r2SCAN run on Ca-Cu-Sn compound CaCuSn2 (space group Cmcm) finished: calculated fundamental gap including spin–orbit effects = 0.00 eV
r2SCAN+rVV10 run on rubidium scandium neptunium telluride (Rb4ScNp3Te8) (space group R-3m) finished: calculated fundamental gap including spin–orbit effects = 0.28 eV
r2SCAN run on Ta-Ni-Rh compound Ta6NiRh5 (space group Immm) finished: calculated fundamental gap including spin–orbit effects = 0.00 eV
r2SCAN run on Sc5Sb2As2 (space group Cmce) finished: calculated fundamental gap including spin–orbit effects = 0.00 eV
r2SCAN+rVV10 run on K2TlNpTe4 (space group P2/m) finished: calculated fundamental gap including spin–orbit effects = 0.00 eV
r2SCAN run on Ta-Mn-Co-Ru compound TaMnCoRu (space group F-43m) finished: calculated fundamental gap including spin–orbit effects = 0.00 eV
r2SCAN run on Ti-Nb-Pt compound Ti4Nb3Pt2 (space group P-3m1) finished: calculated fundamental gap including spin–orbit effects = 0.00 eV
HSE06 run on tin bismuth selenide (SnBi2Se) (space group P2_1/m) finished: calculated fundamental gap including spin–orbit effects = 0.00 eV
r2SCAN run on barium bismuth oxide (Ba8Bi6O21) (space group P-1) finished: calculated fundamental gap including spin–orbit effects = 0.00 eV
r2SCAN run on Sc-Au-Zn compound Sc4Au3Zn (space group R-3m) finished: calculated fundamental gap including spin–orbit effects = 0.00 eV
r2SCAN run on lanthanum tin phosphide (La4Sn2P) (space group C2/m) finished: calculated fundamental gap including spin–orbit effects = 0.00 eV
r2SCAN run on Cr-Ir-Pt compound CrIr2Pt (space group P4/mmm) finished: calculated fundamental gap including spin–orbit effects = 0.00 eV
r2SCAN run on Y-Ir-Ga compound Y4Ir7Ga6 (space group Im-3m) finished: calculated fundamental gap including spin–orbit effects = 0.00 eV
HSE06 run on La6TeBr8 (space group R-3) finished: calculated fundamental gap including spin–orbit effects = 0.00 eV
r2SCAN run on magnesium platinum germanide (Mg2Pt3Ge) (space group R-3m) finished: calculated fundamental gap including spin–orbit effects = 0.00 eV
HSE06 run on barium palladium tin arsenide (BaPd4SnAs2) (space group P4/mmm) finished: calculated fundamental gap including spin–orbit effects = 0.00 eV